formula, space group, system, theory, remark, result
wurtzite gallium nitride, "P6_3mc, No. 186", "Ir_{i} defect, charge +2, spin 1/2, about Cs symmetry, nucleus: N with 1 Ir at 1.74 Å and 2 Ga at 1.90 to 2.12 Å, 1.74 Å from the atom with the most spin", r2SCAN on HSE06 geometries, "this charge is never the stable one; the sign means little, as η is near 1", quadrupole coupling eQVzz/h of ¹⁴N -2.48 MHz
hexagonal boron nitride, -, "Mg_{B} defect, at the measured lattice, charge 0, spin 1/2, about C1 symmetry, nucleus: N with 3 B at 1.44 to 1.45 Å, 2.4 Å from the atom with the most spin, mean of 2 alike", DD-PBE0 on HSE06 geometries, "the sign means little, as η is near 1", quadrupole coupling eQVzz/h of ¹⁴N -0.24 MHz
beta-silicon nitride, -, "Si_{N}-Si_{N} associate, charge +1, spin 1/2, on the N site with 3 Si at a mean 1.73 Å and the N site with 3 Si at a mean 1.73 Å, about C3 symmetry, nucleus: N with 3 Si at 1.78 Å, 5.29 Å from the atom with the most spin", r2SCAN on HSE06 geometries, this charge is never the stable one, quadrupole coupling eQVzz/h of ¹⁴N -1.38 MHz; net spin on the atom (in its Voronoi cell) 0.066 electrons
wurtzite aluminum nitride, -, "Y_{Al}-V_{N} associate, charge -1, spin 1, about Cs symmetry, nucleus: N with 4 Al at 1.87 to 1.94 Å, 3.56 Å from the atom with the most spin, mean of 2 alike", r2SCAN on HSE06 geometries, the ground state is unsure, quadrupole coupling eQVzz/h of ¹⁴N -0.20 MHz; net spin on the atom (in its Voronoi cell) 0.066 electrons